First-principles data

Within DFT (r2SCAN), Heusler Co2FeGe is found to have an avg. Fermi velocity vF of 9.795 10⁵ m/s and a highest spin magnetic moment among all atomic sites of 3.106 Bohr magnetons.

PtMoSi in F-43m, cubic was studied in DFT (PBE), where its avg. Fermi velocity vF equals 2.367 10⁵ m/s, its modulus of rigidity (Hill average) equals 5.02 GPa, its polycrystalline Young's modulus (Hill) equals 14.92 GPa, its elastic constant C11 equals 191.2 GPa, its elastic constant C12 equals 187.7 GPa and its elastic constant C44 equals 9.80 GPa.

Within DFT (r2SCAN), SnLa3 in Pm-3m, cubic (remark: doubtful) is found to have an avg. Fermi velocity vF of 3.406 10⁵ m/s.

Within PBE+SOC, Al2CuAg in P4mm, tetragonal (remark: doubtful) is found to have an avg. Fermi velocity vF of 8.801 10⁵ m/s.

palladium ditelluride in P-3m1, trigonal (at 3 GPa) was studied in DFT (LDA) (remark: doubtful), where its avg. Fermi velocity vF equals 6.604 10⁵ m/s.

Within DFT (PBE), FeCoAgPb in F-43m is found to have an avg. Fermi velocity vF of 2.966 10⁵ m/s and a highest spin magnetic moment among all atomic sites of 2.942 Bohr magnetons.

Within DFT (PBE), holmium diboride in P6/mmm, hexagonal (+2% biaxial strain in the (0001) plane, other dimensions held) is found to have an avg. Fermi velocity vF of 2.683 10⁵ m/s, a highest spin magnetic moment among all atomic sites of 3.780 Bohr magnetons, an elastic strain energy of 11.21 meV atom⁻¹ and a half-trace of the in-plane stress tensor (compression negative) of 7.312 GPa.

MgTi in R-3m, rhombohedral was studied in DFT (PBEsol), where its avg. Fermi velocity vF equals 2.759 10⁵ m/s.

Within DFT (PBE), Fe2Co in Fmmm, orthorhombic (-3% biaxial strain in the (001) plane) is found to have an avg. Fermi velocity vF of 3.985 10⁵ m/s, a spin polarization ratio near the Fermi energy of -34.01 %, a highest spin magnetic moment among all atomic sites of 2.518 Bohr magnetons, an elastic strain energy of 26.80 meV atom⁻¹ and a half-trace of the in-plane stress tensor (compression negative) of -13.20 GPa.

Within AM05, niobium mononitride in Fm-3m, cubic (remark: doubtful) is found to have an avg. Fermi velocity vF of 8.455 10⁵ m/s.

Within DFT (LDA), ordered Hf0.5Zr0.5N in P-6m2, hexagonal (-0.8% biaxial strain in the (0001) plane) (remark: doubtful) is found to have an avg. Fermi velocity vF of 4.946 10⁵ m/s.

SnCdTe2 in P4mm, tetragonal was studied in rev-vdW-DF2 (remark: doubtful), where its avg. Fermi velocity vF equals 4.518 10⁵ m/s.